monoclinic Cs2 H7 Os1 [C2/c, no. 15] / HSE06 / calculated band gap: 2.2 eV
orthorhombic Al1 Cs1 Rb2 Sb2 [Ibam, no. 72] / r2SCAN+rVV10 / calculated band gap: 0.8 eV
CaLaMg2 [P4/mmm] / r²SCAN / calculated band gap: 0.0 eV
hexagonal Al3 Ge2 Hf3 Ru1 [P-62m, no. 189] / r²SCAN / calculated band gap: 0.0 eV
rhombohedral O1 S3 Sc8 Se4 [R-3m, no. 166] / r²SCAN / calculated band gap: 0.0 eV
Ga5P3Te2S [Pmm2] / HSE06 / calculated band gap: 1.7 eV
rhombohedral Ag2 Ba1 Mg2 Sn2 [R-3m, no. 166] / r²SCAN / calculated band gap: 0.0 eV
triclinic Br8 Cu2 Sn1 Tl1 [P-1, no. 2] / HSE06 / calculated band gap: 0.9 eV